DFT results

Crystal, Symmetry, Theory, Remark, "Energy of mixing ΔE_mix (reference states: WMoO6 and CrMoO6, both in space group P4cc) [meV per atom]"
tetragonal CrWMo2O12, "P4, No. 75", revPBE, doubtful: it includes the strain energy of another functional's geometry, 18.09